A-La2O3, Co atom occupying a La lattice site, spin-polarized, total moment 3 μB at charge state -1 and 2 μB at charge state -2, not the lowest-energy structure but a metastable one at charge state -2 by r²SCAN (remark: it has rearranged away from the named sites) -> mass-weighted atomic displacement between the relaxed -1 and -2 charge states 6.98 amu^½ Å, maximum atomic displacement between charge states -1 and -2 0.79 Å
α-quartz SiO2 (P3221), B on Si's site next to interstitial Cu, net spin 1 μB at charge -1 and 0 μB at charge -2, in a metastable form at charge -2 by HSE (remark: one charge is never the lowest (negative U)) -> mass-weighted atomic displacement between the relaxed -1 and -2 charge states 2.62 amu^½ Å, maximum atomic displacement between charge states -1 and -2 0.26 Å
α-quartz GeO2, O vacancy, total magnetic moment 0 μB for q = +2 and 1 μB for q = +1 by r²SCAN (remark: one charge is never the lowest (negative U)) -> mass-weighted atomic displacement between the relaxed +2 and +1 charge states 12.52 amu^½ Å, maximum atomic displacement between charge states +2 and +1 1.28 Å
β-Si3N4 (P6_3/m), P–O defect pair (P_Si–O_i), total magnetic moment 1 μB for q = 0 and 0 μB for q = -1 by HISS (remark: it has rearranged away from the named sites) -> mass-weighted atomic displacement between the relaxed 0 and -1 charge states 1.10 amu^½ Å, maximum atomic displacement between charge states 0 and -1 0.12 Å
baddeleyite-type HfO2, S–vacancy defect pair (S_O–V_O), at O sites with 3 Hf neighbors (average 2.08 Å) and 3 Hf neighbors (average 2.08 Å), spin moment 0 μB in the 0 charge state and 1 μB in the -1 charge state, with the 0 charge state in a metastable structure by r²SCAN (remark: one charge is never the lowest (negative U)) -> mass-weighted atomic displacement between the relaxed 0 and -1 charge states 2.75 amu^½ Å, maximum atomic displacement between charge states 0 and -1 0.15 Å
ZrHfO4 (Pc), F atom occupying an O lattice site, O site, 1 Hf + 2 Zr neighbours at a mean 2.11 Å, net moment 0 μB at charge +1 and 1 μB at charge 0, metastable form at charge +1 by HISS -> mass-weighted atomic displacement between the relaxed +1 and 0 charge states 1.63 amu^½ Å, maximum atomic displacement between charge states +1 and 0 0.15 Å
β-Ga2O3, Ir atom occupying a Ga lattice site, Ga site with O coordination number 6 and average bond distance 2.00 Å, supercell moment 2 μB for charge +2, 1 μB for charge +1 by DD-r2SCAN -> mass-weighted atomic displacement between the relaxed +2 and +1 charge states 1.41 amu^½ Å, maximum atomic displacement between charge states +2 and +1 0.09 Å
α-Al2O3, C–vacancy defect pair (C_Al–V_O), spin-polarized, total moment 0 μB at charge state +1 and 1 μB at charge state 0, not the lowest-energy structure but a metastable one at charge state 0 by HISS (remark: one charge is never the lowest (negative U)) -> mass-weighted atomic displacement between the relaxed +1 and 0 charge states 1.47 amu^½ Å, maximum atomic displacement between charge states +1 and 0 0.16 Å
2H-WSe2 (P63/mmc), Cl on Se's site, net spin 0 μB at charge +1 and 1 μB at charge 0 by HISS -> mass-weighted atomic displacement between the relaxed +1 and 0 charge states 3.03 amu^½ Å, maximum atomic displacement between charge states +1 and 0 0.26 Å
monoclinic ZrO2, vanadium atom occupying a Zr lattice site, total magnetic moment 2 μB for q = -1 and 3 μB for q = -2 by DD-r2SCAN -> mass-weighted atomic displacement between the relaxed -1 and -2 charge states 2.09 amu^½ Å, maximum atomic displacement between charge states -1 and -2 0.22 Å
CdTe, Ru atom occupying a Cd lattice site, spin-polarized, total moment 1 μB at charge state +1 and 2 μB at charge state 0, not the lowest-energy structure but a metastable one at charge state 0 by r²SCAN -> mass-weighted atomic displacement between the relaxed +1 and 0 charge states 7.70 amu^½ Å, maximum atomic displacement between charge states +1 and 0 0.21 Å
La on Si's site near the interface of SiO2 on the polar faces of 4H-SiC, 0.9 Å into the 4H-SiC from interface 2, the C face, (000-1), of 4H-SiC against SiO2, at a site bonded to 4 C by HSE (remark: one site in one model; includes a wider rearrangement of the stack; not converged with the cell's size; its depth differs with its charge; includes rebonding) -> ΔQ between the relaxed geometries of charge states -1 and -3 47.9 amu^½ Å
zinc-blende GaP (F-43m), Ir on Ga's site, net spin 1 μB at charge +1 and 0 μB at charge 0 by r²SCAN (remark: the spin is unsure) -> mass-weighted atomic displacement between the relaxed +1 and 0 charge states 3.60 amu^½ Å, maximum atomic displacement between charge states +1 and 0 0.16 Å
Si2N2O (Cmc2_1), Ti atom occupying a Si lattice site, spin-polarized, total moment 2 μB at charge state -2 and 1 μB at charge state -3, not the lowest-energy structure but a metastable one at charge state -2 by r²SCAN (remark: one charge is never the lowest (negative U)) -> mass-weighted atomic displacement between the relaxed -2 and -3 charge states 1.60 amu^½ Å, maximum atomic displacement between charge states -2 and -3 0.23 Å
interstitial H atom near the interface of a HfSiO4 layer on Si(001), depth 0.2 Å in a-HfSiO4 from interface 1, top Si(001) face/HfSiO4, binds to 1 Si in charge state +1 and to 1 Si in charge state -1 by HSE (remark: one site in one model; one charge is only metastable; not converged with the cell's size; its depth differs with its charge; this method missed its lab check; includes rebonding) -> ΔQ between the relaxed geometries of charge states +1 and -1 16.0 amu^½ Å
4H-SiC (P63mc), Be on Si's site next to Mg on Si's site, on the quasi-cubic site of Si and the quasi-cubic site of Si, net spin 0 μB at charge -2 and 1 μB at charge -3, in a metastable form at charge -3 by HSE (remark: the spin is unsure; the pair isn't bound at some charges) -> mass-weighted atomic displacement between the relaxed -2 and -3 charge states 1.33 amu^½ Å, maximum atomic displacement between charge states -2 and -3 0.19 Å
Si, Al–Pt defect pair (Al_Si–Pt_Si), total magnetic moment 0 μB for q = +1 and 1 μB for q = 0 by HISS -> mass-weighted atomic displacement between the relaxed +1 and 0 charge states 2.78 amu^½ Å, maximum atomic displacement between charge states +1 and 0 0.15 Å
MgO, Cd atom occupying a Mg lattice site, total magnetic moment 1 μB for q = +1 and 0 μB for q = 0 by HSE -> mass-weighted atomic displacement between the relaxed +1 and 0 charge states 0.93 amu^½ Å, maximum atomic displacement between charge states +1 and 0 0.08 Å
tetragonal SnO, O vacancy, total magnetic moment 0 μB for q = +2 and 1 μB for q = +1 by r²SCAN (remark: one charge is never the lowest (negative U)) -> mass-weighted atomic displacement between the relaxed +2 and +1 charge states 4.24 amu^½ Å, maximum atomic displacement between charge states +2 and +1 0.22 Å
diamond-cubic Ge (Fd-3m), Al on Ge's site next to In on Ge's site, net spin 1 μB at charge -1 and 0 μB at charge -2 by DD-r2SCAN (remark: the pair isn't bound at some charges) -> mass-weighted atomic displacement between the relaxed -1 and -2 charge states 2.20 amu^½ Å, maximum atomic displacement between charge states -1 and -2 0.10 Å
ZnGaInO4 (P2/m), W–vacancy defect pair (W_In–V_Ga), cation-ordered model, 6-fold O-coordinated In site, mean neighbour distance 2.19 Å, spin moment 1 μB at charge +1 and 0 μB at charge 0, higher-energy local minimum at charge +1 by DD-r2SCAN (remark: the same atoms are lower as another defect) -> mass-weighted atomic displacement between the relaxed +1 and 0 charge states 4.34 amu^½ Å, maximum atomic displacement between charge states +1 and 0 0.22 Å
GaAs, interstitial As, spin-polarized, total moment 1 μB at charge state 0 and 0 μB at charge state -1, not the lowest-energy structure but a metastable one at charge state 0 by HSE -> mass-weighted atomic displacement between the relaxed 0 and -1 charge states 7.52 amu^½ Å, maximum atomic displacement between charge states 0 and -1 0.34 Å
interstitial H near the interface of Al2O3 on cation-terminated In0.5Ga0.5As(001), 7.3 Å into the In0.5Ga0.5As from interface 1, the upper cation-terminated (001) face of In0.5Ga0.5As against Al2O3, bonded to 1 As at charge +1, bonded to 1 Ga at charge -1 by HSE (remark: one site in one model; a metastable level; this method missed its lab check; includes rebonding) -> ΔQ between the relaxed geometries of charge states 0 and -1 10.8 amu^½ Å
C (Fd-3m), Sn–H defect pair (Sn_C–H_i), total magnetic moment 1 μB for q = 0 and 0 μB for q = -1 by r²SCAN (remark: the pair isn't bound at some charges) -> mass-weighted atomic displacement between the relaxed 0 and -1 charge states 0.78 amu^½ Å, maximum atomic displacement between charge states 0 and -1 0.21 Å